Simulation summary

surface-fluorinated monoclinic HfO₂(001) bearing 7.6 bridging fluorine atoms per square nanometer, C atom (bonded to H and 2 C; one of 5 alike) of intact adsorbed aniline, surface concentration Γ = 0.95 nm⁻² by PBEsol ΔSCF on r2SCAN+rVV10 geometries (remark: its lab check passed, but had no case like this; one of several forms of this termination; the surface is metastable, as it has a lower form) -> C 1s core-level binding energy (CLBE, from the surface's pre-adsorption vacuum level, aligned to one measured peak) 290.17 eV